{"compound": "monoclinic HgPbCs2Cl6", "space_group": "C2/m, monoclinic", "method": "r²SCAN+rVV10", "magnetic moment per atom [μB per atom]": 0.0}